With DFT-r2SCAN, we obtain for 193Ir Mössbauer spectroscopy of IrRuHf$_2$ (space group P4/mmm) an iridium isomer shift referenced to metallic iridium of 1.42 mm/s. With r2SCAN+rVV10, we obtain for 193Ir Mössbauer spectroscopy of IrCs$_2$Cl$_2$F$_4$ (space group I4/mmm) an iridium isomer shift referenced to metallic iridium of -1.23 mm/s. Calculations on 193Ir Mössbauer spectroscopy of PtIrMoV (space group Pmmm) with DFT-r2SCAN yield an iridium isomer shift referenced to metallic iridium of 0.99 mm/s. With DFT-r2SCAN, we obtain for 193Ir Mössbauer spectroscopy of Ir$_4$ScGe$_2$ (space group P4$_2$/mnm) an iridium isomer shift referenced to metallic iridium of -0.45 mm/s. Calculations on 193Ir Mössbauer spectroscopy of IrSrBN (space group P4/nmm) with DFT-r2SCAN yield an iridium isomer shift referenced to metallic iridium of 0.55 mm/s. Calculations on 193Ir Mössbauer spectroscopy of IrCaNaH$_6$ (space group F-43m) with DFT-r2SCAN yield an iridium isomer shift referenced to metallic iridium of 0.50 mm/s and a QS(Ir) of 0.00 mm/s. Calculations on 193Ir Mössbauer spectroscopy of IrAgO$_4$ (space group P-1) with DFT-r2SCAN yield an iridium isomer shift referenced to metallic iridium of 0.78 mm/s. With DFT-r2SCAN, we obtain for 193Ir Mössbauer spectroscopy of IrNi$_2$Ta$_2$ (space group P4/mbm) an iridium isomer shift referenced to metallic iridium of 0.38 mm/s. Calculations on 193Ir Mössbauer spectroscopy of Ir$_2$MgCa$_2$ (space group C2/c) with DFT-r2SCAN yield an iridium isomer shift referenced to metallic iridium of 1.70 mm/s. With DFT-r2SCAN, we obtain for 193Ir Mössbauer spectroscopy of Zn$_3$IrCa$_2$ (space group P6$_3$/mmc) an iridium isomer shift referenced to metallic iridium of 0.50 mm/s. With DFT-r2SCAN, we obtain for 193Ir Mössbauer spectroscopy of IrCrAlO$_6$ (space group P4$_2$nm) an iridium isomer shift referenced to metallic iridium of 0.14 mm/s. Calculations on 193Ir Mössbauer spectroscopy of Al$_2$IrCr (space group Fm-3m) with DFT-r2SCAN yield an iridium isomer shift referenced to metallic iridium of 0.10 mm/s and a QS(Ir) of 0.00 mm/s. With DFT-r2SCAN, we obtain for 193Ir Mössbauer spectroscopy of IrRhWV (space group I-4m2) an iridium isomer shift referenced to metallic iridium of 1.34 mm/s. Calculations on the 193Ir Mössbauer spectrum of Ba3Ir2O9 (space group R-3c) with DFT-r2SCAN yield an iridium isomer shift referenced to metallic iridium of 0.85 mm/s. With DFT-r2SCAN, we obtain for 193Ir Mössbauer spectroscopy of IrNbTa$_2$ (space group Ama2) an iridium isomer shift referenced to metallic iridium of 1.47 mm/s. Calculations on 193Ir Mössbauer spectroscopy of IrNiBaSi$_2$ (space group I-4m2) with DFT-r2SCAN yield an iridium isomer shift referenced to metallic iridium of 0.78 mm/s. With DFT-r2SCAN, we obtain for 193Ir Mössbauer spectroscopy of IrZr$_4$ (space group I4/m) an iridium isomer shift referenced to metallic iridium of 1.85 mm/s. With DFT-r2SCAN, we obtain for the 193Ir Mössbauer effect in IrO6Sr2Zr (space group I4/m) an iridium isomer shift referenced to metallic iridium of -1.05 mm/s. With r2SCAN+rVV10, we obtain for 193Ir Mössbauer spectroscopy of IrCdCsBr$_6$ (space group P312) an iridium isomer shift referenced to metallic iridium of -1.95 mm/s. With DFT-r2SCAN, we obtain for 193Ir Mössbauer spectroscopy of SnIr$_3$Sr$_2$ (space group R-3m) an iridium isomer shift referenced to metallic iridium of 0.21 mm/s. With DFT-r2SCAN, we obtain for 193Ir Mössbauer spectroscopy of Al$_5$Ir$_2$ (space group Cccm) an iridium isomer shift referenced to metallic iridium of 0.69 mm/s. With DFT-r2SCAN, we obtain for 193Ir Mössbauer spectroscopy of IrRh$_2$HfB (space group P4/mmm) an iridium isomer shift referenced to metallic iridium of -0.17 mm/s. With DFT-r2SCAN, we obtain for the 193Ir Mössbauer spectrum of CaIrPtGe2 (space group P4/nmm) an iridium isomer shift referenced to metallic iridium of -0.55 mm/s. With DFT-r2SCAN, we obtain for the 193Ir Mössbauer spectrum of SrLa2MgIr (space group P4/mmm) an iridium isomer shift referenced to metallic iridium of 3.10 mm/s.